Calculated properties

According to DFT-r2SCAN, the gallium-vacancy pair (Ga(Zn)–V(Zn)) in monoclinic InGaZnO4 (space group P2/m, #10) (Ga and Zn ordered in rows, charge -1) has a partial charge q from Bader analysis of one O atom 3.4 Å away from the defect center, the higher in signed value of 2 types there of -1.22 e, a 2-atom average of the Zn net atomic charge (Bader) at 3.6 Å from the defect center of 1.33 e, a QTAIM charge of a single Ga atom 4.3 Å away from the defect centre of 1.92 e and a 2-atom average of the O net atomic charge (Bader) at 4.3 Å from the defect center of -1.31 e.
At the transition-state theory on r2SCAN+rVV10 level, the reaction O-H* + BuCN → O-(BuCN·H)* (BuCN = pentanenitrile) on methylated amorphous SiO2 with 2.8 Si-CH3/nm² and 1.4 OH/nm² (model of SiOCH) (1.45 nm² cell, gas at 10 Pa) (remark: this method missed its lab check on sticking probabilities; one patch of a glass that a learned potential made; the slab may have a lower form) shows an E_a(from adsorbed state, 250 °C) in the Arrhenius rate law of 2.06 eV, a log₁₀ of the Arrhenius prefactor for the surface reaction starting from the adsorbed state, in s⁻¹, at 250 °C of 12.4, a common logarithm of the forward reaction rate coefficient (per second, from the adsorbed state) at 250 °C of -7.4, a log10 k_r (reverse reaction, k_r in s⁻¹) at 250 °C of -4.1 and a log₁₀ of the forward reaction rate per surface site (s⁻¹) at 250 °C, back reaction ignored of -12.9.